Simulation summary

| compound | functional | nearest-neighbor Ru-Ru distance (shortest) [angstrom] |
|---|---|---|
| (11-24)[1-100] STGB in hcp Ru | DFT-r2SCAN | 2.32 |